Simulation summary

1. α-Al2O3 (space group R-3c), C_Al–Zr_Al complex, charge +1, spin 1/2, about C3 symmetry: DD-PBE0 on HSE06 geometries (remark: this charge is never the stable one) total aluminum spin population 0.04 electrons, total carbon spin population 0.69 electrons, total oxygen spin population 0.27 electrons, total zirconium spin population 0.01 electrons
2. wurtzite AlN (space group P63mc), Ga on Al's site next to a vacancy of N, charge +2, spin 1/2, about Cs symmetry: PBEsol on HSE06 geometries total aluminum spin population 0.47 electrons, total gallium spin population 0.21 electrons, total nitrogen spin population 0.32 electrons